Within r2SCAN meta-GGA, Ag6Au12Sb (R-3, no. 148) is found to have a dNN(Au–Au) of 2.77 Å, a NN Ag–Au separation of 2.78 Å and a NN Au–Sb separation of 2.87 Å. Within r2SCAN meta-GGA, CaBiO(PO4) (P-1, no. 2) is found to have a NN P–O separation of 1.53 Å, a NN Bi–O separation of 2.10 Å and a NN Ca–O separation of 2.34 Å.